Simulation summary

Compound & System & Theory & Remark & Result \\
\hline
hydrogen-covered (110) surface of silicon & neutral Al atom on Si's site, periodic cell with a 1.25 nm² cross section & HSE06-D3(BJ)//r2SCAN+rVV10 & r2SCAN+rVV10 missed its lab check; its electronic state is in doubt & segregation energy from the sixth atomic layer to the top atomic layer (negative if favourable) 0.26 eV; segregation energy from the sixth atomic layer to the second atomic layer (negative if favourable) 0.04 eV; segregation energy from the sixth atomic layer to the third atomic layer (negative if favourable) 0.01 eV; segregation energy from the sixth atomic layer to the fourth atomic layer (negative if favourable) -0.01 eV; segregation energy from the sixth atomic layer to the top atomic layer, with that site's H gone to the gas as ½ H2 (negative if favourable) -0.34 eV \\
clean (10$\bar{1}$0) face of GaN & neutral Ge atom on Ga's site, 1.32 nm² slab cell & r2SCAN+rVV10 & this method missed its lab check; the reference has a trapped carrier, so it depends on that one's depth & segregation energy from the 6th layer to the outermost layer, negative when segregation is favoured -1.09 eV; ΔE$_{seg}$(L6→L2), negative for favourable segregation -0.97 eV; E$_{seg}$ (layer 6 → layer 3), negative if favorable -0.22 eV; ΔE(6→4), negative when favorable -0.32 eV \\
Ge(110)-Cl surface & neutral P atom on Ge's site, 1.36 nm² slab cell & RPBE//r2SCAN+rVV10 & r2SCAN+rVV10 missed its lab check; includes the strain of a crowded layer & segregation energy from the 6th layer to the outermost layer, negative when segregation is favoured -0.35 eV; ΔE$_{seg}$(L6→L2), negative for favourable segregation -0.41 eV; E$_{seg}$ (layer 6 → layer 3), negative if favorable -0.26 eV; ΔE(6→4), negative when favorable -0.05 eV; segregation energy from the sixth atomic layer to the top atomic layer, with that site's Cl gone to the gas as ½ Cl2 (negative if favourable) -0.64 eV \\
clean GaN(10$\bar{1}$0) surface under +3.0% in-plane strain & neutral In atom on Ga's site, 1.40 nm² slab cell & ωB97M-V//r2SCAN+rVV10 & r2SCAN+rVV10 missed its lab check & segregation energy from the 6th layer to the outermost layer, negative when segregation is favoured -0.09 eV; ΔE$_{seg}$(L6→L2), negative for favourable segregation 0.02 eV; E$_{seg}$ (layer 6 → layer 3), negative if favorable -0.12 eV; ΔE(6→4), negative when favorable -0.01 eV \\